Within DFT (r2SCAN), wurtzite-stannite copper magnesium tin sulfide is found to have a shear elastic modulus of 26 GPa and a Young's modulus of 70 GPa. A lithium-site vacancy in Li6ZnO4 (P42/nmc, #137) was studied in r²SCAN+rVV10, against HSE06's band edges, where its acceptor level position above Ev equals 1.33 eV and its deepest defect transition level, from the nearer of the VBM and CBM equals 1.33 eV. BaZnP2O7 (P-1) was studied in DFT (r2SCAN), where its calculated electronic band gap equals 5.2 eV. Within G₀W₀@r²SCAN, before the exciton, BaY2O4 (barium yttrium oxide) (Pnma, #62) is found to have a calculated G₀W₀ quasiparticle gap (excitonic effects neglected) of 5.48 eV. Within r²SCAN+rVV10, Ho3AsS2 (Immm) is found to have a volume of 21 A^3/atom. ZrTi2N4 (Fd-3m, #227) was studied in DFT (r2SCAN), where its formation enthalpy equals -1.6 eV/atom. Within r²SCAN+rVV10, Y3SbTe2 (I4/mmm) is found to have a Wulff shape elongation of 1, a flatness of the Wulff construction of 1.204, a percentage of total facet area from the dominant form in the equilibrium morphology of 62 %, a surface energy weighted by Wulff facet area fractions of 0.58 J m-2 and an E_f of a 5 nm nanoparticle of -1.378 eV/atom. The (01-11) face of Ti9C2O4 (P-3c1, #165) was studied in DFT (r2SCAN), where its E_surf equals 2.2 J m-2. SmRhO3 (Pnma, #62) was studied in hybrid DFT (HSE06) (remark: 4f levels left out), where its calculated electronic band gap equals 2.4 eV. Within DD-r²SCANH with spin-orbit coupling, BiScO3 (C2/c) is found to have a difference between the lowest direct and fundamental band gaps (E_dir − Eg) in DD-r2SCANH of 0.16 eV. A neutral antimony-site vacancy in InSbS3 (Pnma, #62) (under antimony-rich conditions) was studied in r²SCAN+rVV10, where its formation energy E_f equals 2.9 eV. The (01-12) face of Chevrel-phase Mo3Te4 was studied in RPBE, where its work function φ equals 5.0 eV. AgBSe2 (I-42d, #122) was studied in DFT (r2SCAN) (remark: no self-trapped carrier was found), where its self-trapping energy for holes equals 0.00 eV. The (100) face of HoGaO3 (Pnma, #62) was studied in DFT (r2SCAN), where its E_surf equals 1.5 J m-2. Ti6PtSb (Pm-3, #200) was studied in DFT-PBEsol, where its bulk elastic modulus equals 148 GPa. B19 NbPt was studied in DFT (r2SCAN), where its formation enthalpy equals -0.7 eV/atom. Within the study of doping limits (r²SCAN, against HSE06's band edges), Cu2SiO3 (Cmc21) is found to have an n-type doping limit below the conduction band minimum of 1.658 eV and a p-type pinning energy relative to the VBM of -0.93 eV. antiperovskite Sc3AlC (species: O2) was studied in r²SCAN+rVV10, where its energy released on O2 uptake equals 12.68 eV per molecule and its O2 mass uptake (step 1) equals 13.8 %. InSiSe3 (P-31m, #162) was studied in DFT (r2SCAN), where its formation enthalpy equals -0.6 eV/atom. The (001) face of Ti5GeSi2 (I4/mcm, #140) was studied in DFT (r2SCAN), where its work function φ equals 4.4 eV. Within r²SCAN+rVV10, KSnTe2 (I4/mcm, #140) is found to have a crystallographic density Dx of 5.02 g/cm3, a formation energy with respect to competing phases of 35 meV/atom, a cohesive energy of 3.01 eV/atom and a N(EF) of 0.25 per eV per atom. The (211) face of ZnGa2SnP4 (I-42m, #121) was studied in DFT (r2SCAN), where its E_surf equals 0.9 J m-2. Within r²SCAN+rVV10, LaIn5 (Cmmm) is found to have a crystallographic density Dx of 7.53 g/cm3, a formation energy with respect to competing phases of 42 meV/atom, a cohesive energy of 3.28 eV/atom and a N(EF) of 0.36 per eV per atom. The (103) face of Fe5Pt3 (P4/mmm, #123) was studied in DFT (r2SCAN), where its E_surf equals 2.0 J m-2.